Computed values

- orthorhombic WTi2VS8 (space group Cmm2), under biaxial strain of +2.4% in the (001) plane: DFT (LDA) calculated E_gap 0.00 eV